Computed values

Within HSE06@PBE, the Na₂LiGaAs₂ (110) surface (Cmce, no. 64) (film thickness 9.2 Å) is found to have a conduction band minimum below the vacuum level of 3.13 eV.
Within PBE+D3, a 2D sheet of ordered GaSe₀.₅S₀.₅ (P3̄m1, no. 164) (number of layers: 1) is found to have a cleavage energy Ecl of 0.27 J/m².